Calculations on outward hydrogen transport at the (100)-oriented rhodium surface (surface coverage of 15.5 H atoms per nm², 9 per supercell, most weakly adsorbed atom going from its most favorable site no deeper than 2.15 Å to its most favorable surface site, the rest left on the surface) with rev-vdW-DF2 (remark: not checked against measurements) yield an effective barrier for the overall process, ZPE not included of 0.24 eV, a zero-point energy correction to the barrier of 0.06 eV and a frequency factor at 300 °C of 6.2e+12 s⁻¹.

Calculations on penetration of atomic fluorine into the scandium-terminated (010) surface of ScSi (axes c < a < b, weakest-bound atom of a 10.3 F atoms/nm² adlayer (6 per cell), others kept on the surface, from its most stable surface site to its most stable site within 2.15 Å below the surface) with BEEF-vdW on rescaled rev-vdW-DF2 geometries (remark: not checked against measurements; the saddle leads to a state with another adatom moved) yield an effective barrier for the overall process, ZPE not included of 1.03 eV.

Calculations on the reaction B2H6(g) → BH3* + BH3(g) (dissociative adsorption; one BH3 stays on the Ge atom) at the two atoms of one dimer (bare Ge and bare P) on Ge(001)-(2×1):H surface, apart from the reacting sites (2.56 nm² surface cell) with HSE06-D3(BJ)//r2SCAN+rVV10 (remark: r2SCAN+rVV10 missed its lab check on barriers; a lower path may exist; no saddle was found; the path ends above the lowest product, and the step's own rise may be far lower) yield an effective energy barrier including the desorption step (largest climb from any state to any later state) of 1.65 eV.

With HSE06-D3(BJ)//r2SCAN+rVV10, we obtain for the ligand transfer F* + CH3COCl → Cl* + CH3COF, which hands Cl to a top Zn atom (originally bonded to 4 F and 1 O) on fluorinated wurtzite ZnO (10-10) surface with an F coverage of 11.9 nm⁻² (1.34 nm² surface cell) (remark: r2SCAN+rVV10 missed its lab check on barriers; a higher saddle may lie on the way; a more strongly bound state lies off this path; the barrier may be largely the molecule's release from another site; the surface is metastable, as it has a lower form) an overall activation barrier including product desorption (maximum energy increase from any state to a subsequent one) of 0.58 eV.

Calculations on F diffusion into the Co/Si-terminated CoSi2(110) surface (8 F adatoms per cell (9.9 per nm²), the least tightly bound one going from its lowest-energy adsorbed state to its lowest-energy absorbed state up to 2.15 Å deep, the rest staying on the surface) with BEEF-vdW on rescaled rev-vdW-DF2 geometries (remark: not checked against measurements; the shallow and deep sites lie at nearly one depth; the layer reconstructs the surface, and other reconstructions may be lower; metastable, as a structure with a displaced host atom lies lower; the saddle leads to a state with another adatom moved) yield an effective barrier for the overall process, ZPE not included of 3.38 eV.

Calculations on the ligand transfer F* + SiCl4 → Cl* + SiFCl3, which hands Cl to a top Sc atom (originally bonded to 6 F) on ScF3(100) at its sixfold site (1.62 nm² cell) with HSE06-D3(BJ)//r2SCAN+rVV10 (remark: r2SCAN+rVV10 missed its lab check on barriers; a more strongly bound state lies off this path) yield an overall activation barrier including product desorption (maximum energy increase from any state to a subsequent one) of 0.67 eV.

With HSE06-D3(BJ)//r2SCAN+rVV10 with a CCSD(T) cluster correction, we obtain for the etch step (*C)3Si• + FNO(g) → (*C)3SiF + NO(g) (the dangling bond taking F from FNO) on 4H-SiC(0001):H (1 H per top Si) (0.98 nm² surface cell) (remark: this method missed its lab check on barriers; no saddle was found; on the hexagonally stacked one of this polytype's two terraces; semilocal DFT tends to lower or remove radicals' barriers) an overall Ea (max. rise from any state to a later one, incl. desorption) of 0.11 eV.

Calculations on the etch step (*O)2Si(OH)2 + H2O(g) + H2O(g) → (*O)Si(OH)3 + *OH + H2O(g) (H2O breaking the Si-O back bond, with a second H2O as the proton's relay; once the site has reacted with 1 H2O) on (101) α-cristobalite SiO2 bearing 4.9 NH2 groups per nm² (1.63 nm² surface cell) with HSE06-D3(BJ)//r2SCAN+rVV10 with a CCSD(T) cluster correction (remark: r2SCAN+rVV10 missed its lab check on barriers; a better way to the gas may need less; a higher saddle may lie on the way; a lower path may exist; the surface is metastable, as it has a lower form) yield an overall Ea (max. rise from any state to a later one, incl. desorption) of 1.22 eV.

With r2SCAN+rVV10 on rescaled rev-vdW-DF2 geometries, we obtain for inward H diffusion at the tetragonal MoSi2(110) surface with Mo/Si termination (θ_H = 1.9 atoms/nm², lowest surface minimum → lowest subsurface minimum ≤ 2.15 Å deep) (remark: not checked against measurements) an effective barrier for the overall process, ZPE not included of 1.39 eV.

With ωB97M-V//r2SCAN+rVV10, we obtain for the etch step *OH + *OH → *O + H2O(g) (H2O forming from OH and a neighbouring OH; once the site has reacted with 2 HCl) on uncovered (110) surface of TiO2 in the rutile structure (1.15 nm² surface cell) (remark: not checked against measurements; a better way to the gas may need less; sensitive to the slab's thickness; the initial surface may have a lower form) an overall activation barrier including product desorption (maximum energy increase from any state to a subsequent one) of 2.34 eV.

With HSE06-D3(BJ)//r2SCAN+rVV10, we obtain for the reaction O-H* + O-Sn(NMe2)3* → (O)2Sn(NMe2)2* + HNMe2 (later ligand exchange; following O-H* + Sn(NMe2)4 → O-Sn(NMe2)3* + HNMe2; the grafted Sn is bonded to two O of the surface) on amorphous InGaZnO4 with 6.9 OH per nm² (1.16 nm² cell) (remark: r2SCAN+rVV10 missed its lab check on barriers; one patch of a glass that a learned potential made; other bonds change too; the path ends above the lowest product, and the step's own rise may be far lower) an effective energy barrier including the desorption step (largest climb from any state to any later state) of 2.58 eV.

Calculations on the etch step *TaF + *F → TaF2(g) (the Ta is an adatom, and takes F from the terrace) on Ta(110) at a terrace loading of 3.3 F/nm² (1.23 nm² surface cell) with RPBE//r2SCAN+rVV10 (remark: not checked against measurements; a higher saddle may lie on the way; its electronic state is in doubt; the open-shell product is less sure) yield an overall activation barrier including product desorption (maximum energy increase from any state to a subsequent one) of 3.64 eV.

With HSE06-D3(BJ)//r2SCAN+rVV10, we obtain for the ligand transfer F* + Zn(C2H5)2 → C2H5* + ZnF(C2H5), which hands C2H5 to a top Al atom (originally bonded to 2 O and 2 F) on a-Al2O3 with an areal fluorine density of 7.2×10¹⁴ cm⁻² (1.11 nm² surface cell) (remark: r2SCAN+rVV10 missed its lab check on barriers; a more strongly bound state lies off this path; one patch of a glass that a learned potential made; the surface is metastable, as it has a lower form) an overall activation barrier including product desorption (maximum energy increase from any state to a subsequent one) of 1.41 eV.

Calculations on the ligand transfer F* + SiHCl(CH3)2 → H* + SiFCl(CH3)2, which hands H to a top Hf atom (originally bonded to 5 F and 3 O) on fluorine-terminated m-HfO2(-111) with a F surface density of 18.3 nm⁻² (1.31 nm² surface cell) with rev-vdW-DF2//r2SCAN+rVV10 (remark: r2SCAN+rVV10 missed its lab check on barriers; the product has a lower form; the starting site has a lower form; the surface is metastable, as it has a lower form) yield an overall activation barrier including product desorption (maximum energy increase from any state to a subsequent one) of 1.28 eV.

Calculations on O diffusion into the Al/Ru-terminated RuAl(110) surface (θ_O = 1.3 atoms/nm², lowest surface minimum → lowest subsurface minimum ≤ 2.15 Å deep) with RPBE on rescaled rev-vdW-DF2 geometries (remark: not checked against measurements) yield an effective barrier for the overall process, ZPE not included of 2.33 eV.

Calculations on penetration of atomic boron into the silicon-terminated (111) surface of NiSi2 (θ_B = 2.0 atoms/nm², lowest surface minimum → lowest subsurface minimum ≤ 2.58 Å deep) with rev-vdW-DF2 (remark: not checked against measurements; a lower route may have been missed; the saddle leads to a state with a displaced host atom) yield an effective barrier for the overall process, ZPE not included of 0.80 eV.

With rev-vdW-DF2//r2SCAN+rVV10, we obtain for the reaction NH3(g) + C2H5* → NH2* + C2H6(g) (exchange with a surface group; the molecule's H atom bonds to the surface group's C atom, and the rest of the molecule stays on the surface) at a surface Ga atom on otherwise adsorbate-free GaN(11-20) surface (next to an H-covered N atom, in-plane cell area 1.14 nm²) (remark: not checked against measurements; the barrier may be largely the molecule's release from another site; the path ends above the lowest product, and the step's own rise may be far lower) an effective energy barrier including the desorption step (largest climb from any state to any later state) of 1.97 eV.

Calculations on outward diffusion of H at the Si-terminated MnP-type RhSi(011) surface (axes b < a < c, the most weakly bound atom of an adsorbed layer of 10.1 H atoms/nm² (8 per cell), with the others left on the surface, from its most stable site up to 2.15 Å deep to that on the surface) with r2SCAN+rVV10 on rescaled rev-vdW-DF2 geometries (remark: not checked against measurements) yield an effective barrier for the overall process, ZPE not included of 0.12 eV.

With r2SCAN+rVV10, we obtain for the ligand transfer F* + BBr3 → Br* + BFBr2, which hands Br to a top Al atom (originally bonded to 4 F and 2 O) on a-AlOF (1.39 nm² surface cell) (remark: this method missed its lab check on barriers; a lower path may exist; includes a rearrangement after desorption; one site of one small amorphous model; the saddle may be that of another motion; the starting site has a lower form) an overall activation barrier including product desorption (maximum energy increase from any state to a subsequent one) of 0.96 eV.

With r2SCAN+rVV10 on rescaled rev-vdW-DF2 geometries, we obtain for migration of the N atom from a deeper site toward the Al-terminated (110) surface of Al3Ta (1.4 N/nm², most stable site at 2.15–5 Å depth → most stable site at depth ≤ 2.15 Å) (remark: not checked against measurements) an effective barrier for the overall process, ZPE not included of 1.19 eV.

Calculations on the ligand transfer F* + CH3COOH → CH3COO* + HF, which hands CH3COO to a top Hf atom (originally bonded to 6 F) on HfF4 surface with (100) orientation (1.52 nm² surface cell) with ωB97M-V//r2SCAN+rVV10 (remark: r2SCAN+rVV10 missed its lab check on barriers; the product has a lower form) yield an overall activation barrier including product desorption (maximum energy increase from any state to a subsequent one) of 1.61 eV.

Calculations on oxygen ingress at the (10-10) face of ruthenium (O overlayer of areal density 10.1 nm⁻² (7 atoms per cell), most weakly held atom penetrating from its optimal site no more than 2.15 Å beneath the surface to its optimal site 2.15 to 4.3 Å beneath it, remainder left adsorbed) with RPBE on rescaled rev-vdW-DF2 geometries (remark: not checked against measurements; the saddle leads to a state with another adatom moved) yield an effective barrier for the overall process, ZPE not included of 1.96 eV.

With rev-vdW-DF2, we obtain for outward boron transport at the (111)-oriented molybdenum surface (B_sub → B_ads at 1.9 atoms nm⁻², minimum-energy sites, subsurface site taken within the first 2.15 Å) (remark: not checked against measurements; a host atom moved far off its site; a whole plane shifted sideways, so it may depend on the slab's size) an effective barrier for the overall process, ZPE not included of 1.50 eV, a zero-point energy correction to the barrier of 0.01 eV and a frequency factor at 300 °C of 3e+12 s⁻¹.

With r2SCAN+rVV10 on rescaled rev-vdW-DF2 geometries, we obtain for penetration of atomic nitrogen into the silicon-terminated (011) surface of IrSi (cell convention b < a < c, the least tightly bound atom in a 5.1 N/nm² overlayer (4 per cell), the others kept adsorbed, most stable site on the surface → most stable site with depth d ≤ 2.15 Å) (remark: not checked against measurements; the layer reconstructs the surface, and other reconstructions may be lower; metastable, as a structure with two adatoms bonded lies lower; a whole plane shifted sideways, so it may depend on the slab's size; the saddle leads to a state with another adatom moved) an effective barrier for the overall process, ZPE not included of 2.65 eV.